| formula | symmetry | system | functional | remark | result |
|---|---|---|---|---|---|
| GaAlIn2As4 | P2/m, No. 10 | - | r²SCAN | - | density of states within about 0.4 eV of the Fermi level 0.340 states/eV per atom; highest zone-centre vibration of the computed cell 267.6 cm⁻¹ |
| Ti4Rh3Au5 | C2/m | - | r²SCAN | - | density of states within about 0.4 eV of the Fermi level 0.935 states/eV per atom; highest zone-centre vibration of the computed cell 258.1 cm⁻¹; energy of mixing from TiRh2 and TiAu2 in the Cmmm structure 16.61 meV/atom |
| Mn2FeCoAl8 | I4/mmm, No. 139 | - | r²SCAN+SOC | - | density of states within about 0.4 eV of the Fermi level 0.425 states/eV per atom; largest spin moment on one atom 2.465 μB; largest orbital moment on one atom, in size 0.014 μB |
| cobalt digermanide | Cmce, No. 64 | +5.4% [001]/[100] shear strain | mBEEF | - | density of states within about 0.4 eV of the Fermi level 0.418 states/eV per atom |
| rock-salt scandium(III) nitride | Fm-3m, No. 225 | - | AM05 | - | density of states within about 0.4 eV of the Fermi level 0.043 states/eV per atom |
| BaNbP2O8 | C2/m, No. 12 | +2.25% [100] uniaxial strain, lateral dimensions fixed | OFR2 | doubtful: a missing or small moment may come from starting with too little spin, or none | density of states within about 0.4 eV of the Fermi level 0.491 states/eV per atom |
| Hf3TaS6Se2 | C2/m, No. 12 | - | MN12-SX | - | density of states within about 0.4 eV of the Fermi level 0.301 states/eV per atom |
| WRu | P-1, No. 2 | - | r²SCAN+SOC | - | density of states within about 0.4 eV of the Fermi level 0.726 states/eV per atom |